Crystal  Space group  Case  Theory  Result  measured
ZnNiO₂  R-3m, rhombohedral  in the unit cell of CdNiO₂  BLYP  net magnetic moment 0.50 μB per atom  -
InBPAs  Pmm2, orthorhombic  -  PET-OMat-S (machine-learned potential)  bulk modulus 81 GPa  -
MgZnSn₂O₆  R3, rhombohedral  -  rigid-ion Morse (force field)  elastic constant C44 47.18 GPa  -
Y₂O₃  R-3m, rhombohedral  -  PBE+rVV10L  computed band gap 1.72 eV  Y2O3 (Ia-3): band gap = 5.6 eV (approximate)